Computed values

[r2SCAN] Au2CaGa2Sc (P-3m1): field gradient Vzz (Ca) = -1.40 ×10²¹ V/m², field gradient's asymmetry (Ca) = 0.00, quadrupole coupling size (Ca) = 1.38 MHz, highest NQR line (Ca) = 0.296 MHz, field gradient Vzz (Sc) = 1.08 ×10²¹ V/m², field gradient's asymmetry (Sc) = 0.00
[r2SCAN] F12KLi4Pd3 (Im-3): field gradient Vzz (K) = 0.00 ×10²¹ V/m², field gradient Vzz (Li) = 0.03 ×10²¹ V/m², field gradient Vzz (F) = 13.9 ×10²¹ V/m², field gradient's asymmetry (F) = 0.14
[r2SCAN+rVV10] LaScSe6Y2 (R3): field gradient Vzz (La) = 4.06 ×10²¹ V/m², field gradient's asymmetry (La) = 0.00, quadrupole coupling size (La) = 20.2 MHz, highest NQR line (La) = 4.33 MHz, field gradient Vzz (Sc) = -0.24 ×10²¹ V/m², field gradient's asymmetry (Sc) = 0.00
[r2SCAN] NTi4 (Cmmm): field gradient Vzz (N) = -0.53 ×10²¹ V/m², field gradient's asymmetry (N) = 0.77, quadrupole coupling size (N) = 0.262 MHz, highest NQR line (N) = 0.247 MHz
[r2SCAN+rVV10] As2RhSr2 (C2/m): field gradient Vzz (Rh) = 3.12 ×10²¹ V/m², field gradient's asymmetry (Rh) = 0.93
[r2SCAN] La8NiRh5 (I-4): field gradient Vzz (Ni) = -7.79 ×10²¹ V/m², field gradient's asymmetry (Ni) = 0.00, quadrupole coupling size (Ni) = 30.5 MHz, highest NQR line (Ni) = 15.3 MHz
[r2SCAN+rVV10] Bi3Zr (Cmcm): field gradient Vzz (Zr) = 3.48 ×10²¹ V/m², field gradient's asymmetry (Zr) = 0.37, quadrupole coupling size (Zr) = 14.8 MHz, highest NQR line (Zr) = 4.33 MHz
[r2SCAN+U] CsCu2F7Tl2 (I4/mmm): field gradient Vzz (Cs) = -0.81 ×10²¹ V/m², field gradient's asymmetry (Cs) = 0.00, quadrupole coupling size (Cs) = 0.067 MHz, highest NQR line (Cs) = 0.014 MHz, field gradient Vzz (Tl) = -1.18 ×10²¹ V/m², field gradient's asymmetry (Tl) = 0.00